Task: estimate the harmonic transition-state theory on rev-vdW-DF2 result for the reaction MoH2(cyclo[CCHCHCHCH])(Cp)* → MoH2(Cp)* + cyclo[CCHCHCHCH]* on Si-terminated Mo3Si(110) (remark: this method missed its lab check on barriers).
Answer: log10 of the forward rate constant in s⁻¹ (200 °C) 5.3, log10 of the forward rate constant in s⁻¹ (300 °C) 6.7, log10 of the forward rate constant in s⁻¹ (400 °C) 7.8 and log10 of the backward rate constant in s⁻¹ (300 °C, per site at unit coverages) 5.3

Task: estimate the transition-state theory with Eckart tunneling on r2SCAN-D4//ωB97X-D3(BJ) result for SiH2Cl2 + Zn(C2H5)2 → SiH2ClCH2CH3 + Zn(C2H5)Cl (gas-phase ligand exchange) (remark: not checked against measurements).
Answer: log10 of the rate constant in cm³ molecule⁻¹ s⁻¹ (100 °C, high-pressure limit) -25.6, log10 of the rate constant in cm³ molecule⁻¹ s⁻¹ (200 °C, high-pressure limit) -23.4, log10 of the rate constant in cm³ molecule⁻¹ s⁻¹ (300 °C, high-pressure limit) -22.0 and log10 of the rate constant in cm³ molecule⁻¹ s⁻¹ (400 °C, high-pressure limit) -20.9

Task: estimate the HSE06 on r2SCAN geometries result for an H atom (neighbours Zn at 1.85 Å (which has 4 O), Zn at 1.86 Å (4 O); nearest O at 2.37 and 2.47 Å) with the most spin in its sphere at interstitial H (charge 0; as H on metal; nearest metals Zn at 1.9 Å, Zn at 1.9 Å, Zn at 2.8 Å, Ga at 2.9 Å and Ga at 3.4 Å) in amorphous Ga-Zn oxide (Ga:Zn = 1:2) (remark: a learned potential made the glass; the structure isn't a minimum in HSE06; this form is never the stable one in HSE06).
Answer: isotropic ¹H hyperfine coupling 999 MHz, principal ¹H hyperfine value (smallest in size) 997 MHz, principal ¹H hyperfine value (middle in size) 999 MHz and principal ¹H hyperfine value (largest in size) 1003 MHz

Q: What does r²SCAN give for interstitial Ti in wurtzite AlN (P63mc)?
A: The Bader charge of the Ti atom (defect charge +4) is 1.93 e, the Bader charge of the Ti atom (defect charge +3) is 1.61 e, the Bader charge of the Ti atom (defect charge +2) is 1.24 e, the Bader charge of the Ti atom (defect charge +1) is 0.79 e and the Bader charge of the Ti atom (defect charge 0) is 0.12 e.

Task: estimate the PBE0-D3(BJ)//ωB97X-D3(BJ) result for the reaction Au(CO)(g) → Au(g) + CO(g) (remark: not checked against measurements).
Answer: bond dissociation energy at 0 K 0.76 eV

Q: What does PBE0-D3(BJ) give for the gas-phase reaction TeMeI → TeMe + I (remark: spin-orbit coupling is treated only roughly)?
A: The bond dissociation enthalpy at 298 K is 169.9 kJ/mol and the reaction entropy at 298 K and 1 bar is 110 J/(mol K).

Q: What does rev-vdW-DF2 give for the Ru(OH)F4* fragmentation step giving RuF4* + OH* on an Ru(0001) slab (remark: this method missed its lab check)?
A: The activation barrier from the adsorbed reactant is 0.39 eV.

Q: What does HSE06 + Boltzmann transport with a constant mean free path give for LuZn2 (Imma) (crystal structure from r²SCAN, cell edges a, b, c in order of increasing length) (remark: the same calculation in r2SCAN missed its lab check)?
A: The ordinary weak-field Hall coefficient at 295 K (negative if electron-like) (field along a) is -2.00 ×10⁻¹⁰ m³/C, the ordinary weak-field Hall coefficient at 295 K (negative if electron-like) (field along b) is 3.98 ×10⁻¹⁰ m³/C, the ordinary weak-field Hall coefficient at 295 K (negative if electron-like) (field along c) is 1.80 ×10⁻¹⁰ m³/C and the ordinary weak-field Hall coefficient at 295 K (negative if electron-like) (averaged over directions) is 1.26 ×10⁻¹⁰ m³/C.

Task: estimate the ωB97M-V//ωB97X-D3(BJ) result for gaseous PdH (name: palladium monohydride).
Answer: Pd 4d share of the extra electron's orbital in the relaxed anion 40 %, Pd 5s share of the extra electron's orbital in the relaxed anion 37 %, H 1s share of the extra electron's orbital in the relaxed anion 15 %, share of the extra electron's orbital in the relaxed anion that lies outside the free atoms' occupied shells 9 % and root-mean-square radius of the extra electron's orbital in the relaxed anion 1.9 Å

Q: What does RPBE give for the point defect V(Al) in Al2La (Fd-3m) (remark: the same calculation in r2SCAN missed its lab check on diffusion in compounds)?
A: The migration barrier is 0.81 eV and the activation energy of diffusion, formation plus migration (stoichiometric crystal at 300 °C) is 2.09 eV.

Q: What does rev-vdW-DF2//r2SCAN+rVV10 give for the reaction O-H* + SiMe3(NMe2) → O-SiMe3* + HNMe2 (first ligand exchange) on hydroxylated ZnO (wurtzite) (0001), 5.6 bridging OH/nm^2 (1.08 nm² surface cell) (remark: r2SCAN+rVV10 missed its lab check on barriers; a higher saddle may lie on the way; the polar slab has an unscreened field)?
A: The transition-state energy (relative to the separated reactants) is 0.21 eV and the reverse barrier (from the adsorbed products) is 1.50 eV.

Q: What does r2SCAN+rVV10 give for the reaction Si-C + HF → Si-F + H-C of one molecule with one Si-C bond in amorphous SiOC (9 at.% C, no H, modeled as Si42C10O64) (at one 1.89 Å bond picked as typical, with the attacked Si bonded to 2 O and 2 C, and the leaving C to 4 Si at angles of 84°, 103° and 112° to the bond, with the molecule beside it, before it reacts) (remark: the glass is a bond-switching model)?
A: The Bader charge of the attacked Si is 3.02 e, the Bader charge of the leaving C is -2.69 e, the Bader charge of the molecule's F is -0.78 e and the Bader charge of the transferred H is 0.74 e.

Task: estimate the ωB97X-D3(BJ) result for gaseous SnMe3(OAc)⁺ (doublet, cation of: (acetato)trimethyltin).
Answer: smallest C-Sn-O angle 80 degrees, largest C-Sn-O angle 141 degrees and O-Sn-O angle 61 degrees

Task: estimate the HISS result for a Si dangling bond (backed by three Si) with added Cl near the interface of HfO2 on Si(001) (0.6 Å into the Si from interface 1, the upper (001) face of Si against HfO2) (remark: one site in one model; a nearby site is lower; a lower state of another sort isn't counted; the site was built around H, so may be tight; a lower structure may be missing; not checked against measurements).
Answer: binding energy (positive if bound) relative to a free Cl atom (Fermi level at the VBM of Si) 2.91 eV

Task: estimate the r2SCAN-D4//PBE0-D3(BJ) result for the gas-phase reaction Ga(Me-amd) + H2O → Ga(OH) + HMe-amd (Me-amd: N,N'-dimethylacetamidinato) (remark: not checked against measurements; the saddle lies below the separated products; the reactants first form a complex; the barrier from the reactants' complex may be much higher).
Answer: activation enthalpy at 298 K (one step, from separated reactants) -29.0 kJ/mol

Task: estimate the ωB97M-V/SMD//B3LYP-D4 with no outer waters result for the aqueous [Ce(C6H4O2)(OH)(H2O)4] complex (distorted pentagonal bipyramidal, doublet, ligand bound by 2 phenolic O; ligand, in any protonation state: catecholate).
Answer: intrinsic atomic orbital charge on Ce 1.38 e, intrinsic atomic orbital charge on the catecholate ligand -1.29 e, mean intrinsic atomic orbital charge per water ligand 0.11 e, intrinsic atomic orbital charge on the hydroxide ligand -0.54 e, intrinsic atomic orbital charge on the most positive H 0.426 e and spin population on Ce 1.01